First-principles data

Ca₈Te₃SeCl₈ (C2/m, #12); r²SCAN; electron effective mass m* 0.72 m_e
CH₂N₄ (P1, #1); rSCAN; electron effective mass m* 1.96 m_e
Tl₂TeO₂F₄ (I4/m, #87); r²SCAN; electron effective mass m* 0.90 m_e
BaZnC₂O₆ (R3̄m, #166); GGA-PBEsol; electron effective mass m* 0.64 m_e
Ca₃HfTiO₇ (calcium hafnium titanium oxide) (I4mm, #107), under 4 GPa; GGA-PBEsol; electron effective mass m* 0.63 m_e
AgZn₂GaS₄ (silver zinc gallium sulfide) (Aem2, #39); GGA-PBEsol; electron effective mass m* 0.14 m_e
PbClI (C2/m, #12); rev-vdW-DF2; electron effective mass m* 0.41 m_e
C₈H₅ClN₄ (P1̄, #2), -0.5% (001) biaxial strain; rVV10; electron effective mass m* 1.62 m_e
PbAg₂GeS₃Se (P2₁, #4); GGA-PBEsol; electron effective mass m* 0.44 m_e
C2H6Cd (P21/c); r2SCAN+D3(BJ); electron effective mass m* 0.76 m_e
ZnAc2O4 (I4/mmm), +0.5% biaxial strain in the (001) plane; r²SCAN; electron effective mass m* 0.50 m_e
C6H4BrNO2 (P-1), at 1.5 GPa; LDA; electron effective mass m* 1.36 m_e